Computed values

| compound | symmetry | case | functional | calculated energy band gap [eV] |
|---|---|---|---|---|
| monoclinic NiC4N2H8O4 | C2/m, No. 12 | nanosheet, 1 monolayer | optPBE-vdW | 1.24 |
| Sr6Sb3O2 | I4/mmm | (101) surface, 9.7 Å film | HSE | 0.00 |
| monoclinic ordered PdSe0.5S1.5 | Pc, No. 7 | - | PBEsol+DMFT | 0.21 |
| CaCu4Zn4 | I4/m | (101) surface, 3.8 Å film | GGA-PBEsol | 0.00 |